Formula; System; Theory; Remark; Result
a regular O atom near the interface of amorphous Al2O3 on amorphous InGa3Zn2O8; 0.4 Å into the amorphous Al2O3 from interface 2, total charge +1, reaction: O-H → H on another O, sought towards the channel's middle; r2SCAN + transition-state theory with a kT/h prefactor; "one path at one site in one model; not checked against measurements"; "decadic logarithm of the ZPVE-corrected rate constant of the reverse reaction in s⁻¹ at 125 °C 2.7; decadic logarithm of the ZPVE-corrected rate constant of the reverse reaction in s⁻¹ at 400 °C 7.1"
gallium- and lutetium-codoped wurtzite AlN, with 4.17% and 4.17% of cation sites occupied, respectively; unstressed single-domain crystal, disorder represented by a single Al44Ga2Lu2N48 quasirandom cell; GGA-PBEsol; the same calculation in r2SCAN+rVV10 missed its lab check; "piezo coefficient d33 6.7 pm/V; piezo coefficient d31 -2.8 pm/V; piezo coefficient d15 -3.3 pm/V; d33,f (clamped film, along c) 4.83 pm/V"
an N vacancy near the interface of Si3N4 on the polar faces of GaN; 1.4 Å into the GaN from interface 1, the Ga face, (0001), of GaN against Si3N4, total charge +2, reaction: H in the N vacancy → the vacancy + H on a nearby anion; r2SCAN meta-GGA; "one path at one site in one model; not checked against measurements"; "E_a,fwd 2.30 eV; back-reaction barrier, E_b,rev 1.34 eV; energy of reaction (final minus initial state) 0.96 eV"
clean (110)-oriented NiAl surface; C atom (bonded to F, and to 2 Ni and 2 Al of the surface) of intact adsorbed CF, areal coverage of 1.08 per square nanometer; r2SCAN ΔSCF on r2SCAN+rVV10 geometries; "not checked against measurements; at best metastable, as a reacted form is lower"; "C 1s chemical shift from carbon bonded to 4 H in the free CH4 molecule, vacuum-referenced by adding the adsorbate-free surface's work function -1.61 eV; initial-state C 1s binding energy shift (vs. C bound to 4 H in gaseous CH4, work function of the adsorbate-free surface added) 3.64 eV; core-hole relaxation component of the carbon 1s binding energy shift relative to C bonded to 4 H in an isolated CH4 molecule, vacuum-aligned by adding the work function of the adsorbate-free slab -5.25 eV"
interstitial hydrogen in low-density amorphous InGaZnO4 (4.75 g/cm³); hydroxyl on Zn and In (O–metal distances 1.93 and 2.25 Å in that order), charge -1, closest O to H outside the hydroxyl at 2.47 Å; r2SCAN meta-GGA; "a learned potential made the glass; this method's wavenumbers just missed their lab check"; "harmonic O-H stretching frequency 3701 cm-1; O-H bond length 0.968 Å; H Bader charge 0.57 e"
the gas-phase dissociation SeHPh → SeH + Ph; -; CCSD(T)//ωB97X-D3(BJ); not checked against measurements; 0 K bond dissociation energy 3.18 eV
gas-phase dissociative electron attachment e⁻ + InMeI2 → InMeI + I⁻; -; ωB97M-V//ωB97X-D3(BJ); not checked against measurements; 0 K thermochemical threshold energy -0.14 eV
an N dangling bond (backed by two Si) near the interface of Si3N4 on Si(001); 3.1 Å into the amorphous Si3N4 from interface 1; HSE06 hybrid DFT; "one site in one model; one charge is only metastable; the glass itself may hold the carrier; this method missed its lab check"; defect level (0/-1) above E_V of silicon -0.09 eV